First-principles data

With rev-vdW-DF2, we obtain for the reaction H2O* + O* → 2 OH* on Si-terminated IrSi(011) (axes b < a < c) an O–H distance in the transition state, breaking bond of 1.22 angstrom, a H–O distance in the transition state, forming bond of 1.22 angstrom, a ν‡ (magnitude of the imaginary frequency, fixed slab) of 763 1/cm, a net charge on the adsorbate at the saddle point (Bader partitioning) of -1.35 e and a ZPE(TS) − ZPE(reactant state) of -0.12 eV.

With rev-vdW-DF2, we obtain for H2O* + I* → HI* + OH* on Si-terminated TaSi2(10-12) an O–H distance in the transition state, breaking bond of 1.37 angstrom, a H–I distance in the transition state, forming bond of 1.80 angstrom, a ν‡ (magnitude of the imaginary frequency, fixed slab) of 462 1/cm, a net charge on the adsorbate at the saddle point (Bader partitioning) of -0.66 e and a ZPE(TS) − ZPE(reactant state) of -0.15 eV.

With rev-vdW-DF2, we obtain for CH3CH2OH* → CH3CH2O* + H* on W(110) an O–H distance in the transition state, breaking bond of 1.20 angstrom, a ν‡ (magnitude of the imaginary frequency, fixed slab) of 1220 1/cm, a net charge on the adsorbate at the saddle point (Bader partitioning) of -0.33 e and a ZPE(TS) − ZPE(reactant state) of -0.18 eV.

With rev-vdW-DF2, we obtain for CH3OH* → CH3O* + H* on the Si-terminated Mo5Si3(110) surface an O–H distance in the transition state, breaking bond of 1.25 angstrom, a ν‡ (magnitude of the imaginary frequency, fixed slab) of 1373 1/cm, a net charge on the adsorbate at the saddle point (Bader partitioning) of -0.33 e and a ZPE(TS) − ZPE(reactant state) of -0.18 eV.

Calculations on the reaction COOH* → CO2* + H* on Al-terminated RuAl(100) with rev-vdW-DF2 yield an O–H distance in the transition state, breaking bond of 1.21 angstrom, a ν‡ (magnitude of the imaginary frequency, fixed slab) of 1301 1/cm, a net charge on the adsorbate at the saddle point (Bader partitioning) of -1.55 e and a ZPE(TS) − ZPE(reactant state) of -0.19 eV.

With rev-vdW-DF2, we obtain for CH2OH* → HCHO* + H* on Ru(10-15) an O–H distance in the transition state, breaking bond of 1.40 angstrom, a ν‡ (magnitude of the imaginary frequency, fixed slab) of 1252 1/cm, a net charge on the adsorbate at the saddle point (Bader partitioning) of -0.40 e and a ZPE(TS) − ZPE(reactant state) of -0.22 eV.

With rev-vdW-DF2, we obtain for the reaction COOH* → CO2* + H* on Al/Rh-terminated RhAl(110) an O–H distance in the transition state, breaking bond of 1.45 angstrom, a ν‡ (magnitude of the imaginary frequency, fixed slab) of 1224 1/cm, a net charge on the adsorbate at the saddle point (Bader partitioning) of -0.87 e and a ZPE(TS) − ZPE(reactant state) of -0.23 eV.

With rev-vdW-DF2, we obtain for the reaction CH3C(CH3)OH* → CH3C(CH3)O* + H* on Mo(110) an O–H distance in the transition state, breaking bond of 1.31 angstrom, a ν‡ (magnitude of the imaginary frequency, fixed slab) of 1316 1/cm, a net charge on the adsorbate at the saddle point (Bader partitioning) of -0.74 e and a ZPE(TS) − ZPE(reactant state) of -0.21 eV.

With rev-vdW-DF2, we obtain for MoO(OH)* dissociation to MoO2* + H* over the hexagonal MoSi2(10-11) surface with Si termination an O–H distance in the transition state, breaking bond of 1.39 angstrom, a ν‡ (magnitude of the imaginary frequency, fixed slab) of 1236 1/cm, a net charge on the adsorbate at the saddle point (Bader partitioning) of -1.84 e and a ZPE(TS) − ZPE(reactant state) of -0.17 eV.

With rev-vdW-DF2, we obtain for hydrogenation of the surface acac ligand to Hacac* by HCOOH*, leaving HCOO*, on Co(0001) (Hacac: acetylacetone (enol), acac: acetylacetonate) an O–H distance in the transition state, breaking bond of 1.29 angstrom, an O–H distance in the transition state, forming bond of 1.16 angstrom, a ν‡ (magnitude of the imaginary frequency, fixed slab) of 759 1/cm, a net charge on the adsorbate at the saddle point (Bader partitioning) of -1.38 e and a ZPE(TS) − ZPE(reactant state) of -0.13 eV.

Calculations on the reaction dmap* + H2O* → Hdmap* + OH* on Cu(111) (Hdmap: 1-dimethylamino-2-propanol, dmap: 1-dimethylamino-2-propoxide) with rev-vdW-DF2 yield an O–H distance in the transition state, breaking bond of 1.39 angstrom, an O–H distance in the transition state, forming bond of 1.08 angstrom, a ν‡ (magnitude of the imaginary frequency, fixed slab) of 17 1/cm, a net charge on the adsorbate at the saddle point (Bader partitioning) of -0.57 e and a ZPE(TS) − ZPE(reactant state) of -0.03 eV.

Calculations on the reaction CH3CH2OH* → CH3CH2O* + H* on Rh(111) precovered with 9.9 CO per nm² (1.01 nm² cell) with rev-vdW-DF2 yield an O–H distance in the transition state, breaking bond of 1.60 angstrom, a ν‡ (magnitude of the imaginary frequency, fixed slab) of 725 1/cm, a net charge on the adsorbate at the saddle point (Bader partitioning) of -0.12 e and a ZPE(TS) − ZPE(reactant state) of -0.23 eV.

Calculations on the reaction H2O* → OH* + H* on Ru/Si-terminated CsCl-type RuSi(110) with rev-vdW-DF2 yield an O–H distance in the transition state, breaking bond of 1.31 angstrom, a ν‡ (magnitude of the imaginary frequency, fixed slab) of 1293 1/cm, a net charge on the adsorbate at the saddle point (Bader partitioning) of -0.42 e and a ZPE(TS) − ZPE(reactant state) of -0.17 eV.

Calculations on the reaction H2O* + O* → 2 OH* on Ni/Si-terminated NiSi(010) (axes b < a < c) with rev-vdW-DF2 yield an O–H distance in the transition state, breaking bond of 1.21 angstrom, a H–O distance in the transition state, forming bond of 1.28 angstrom, a ν‡ (magnitude of the imaginary frequency, fixed slab) of 828 1/cm, a net charge on the adsorbate at the saddle point (Bader partitioning) of -1.65 e and a ZPE(TS) − ZPE(reactant state) of -0.07 eV.

Calculations on the reaction Hhfac* → hfac* + H* on Ir(211) (Hhfac: hexafluoroacetylacetone (enol), hfac: hexafluoroacetylacetonate) with rev-vdW-DF2 yield an O–H distance in the transition state, breaking bond of 1.47 angstrom, a ν‡ (magnitude of the imaginary frequency, fixed slab) of 932 1/cm, a net charge on the adsorbate at the saddle point (Bader partitioning) of -0.90 e and a ZPE(TS) − ZPE(reactant state) of -0.20 eV.

With rev-vdW-DF2, we obtain for the reaction H2O* + Cl* → HCl* + OH* on Si-terminated NbSi2(10-12) an O–H distance in the transition state, breaking bond of 1.20 angstrom, a H–Cl distance in the transition state, forming bond of 1.58 angstrom, a ν‡ (magnitude of the imaginary frequency, fixed slab) of 249 1/cm, a net charge on the adsorbate at the saddle point (Bader partitioning) of -0.75 e and a ZPE(TS) − ZPE(reactant state) of -0.11 eV.